Ba4Ti3O10 (Fmm2)
functional: r2SCAN
bulk modulus: 105 GPa